DFT results

1. Tl₂ReBr₆ [C2/m]: r²SCAN+rVV10 (remark: not the ground state) lattice constant a 12.49 Å, lattice constant b 7.218 Å, lattice constant c 6.061 Å
2. (110)-oriented Ni₄Si surface [I4/m], film thickness 3.8 Å: r2SCAN work function 4.7 eV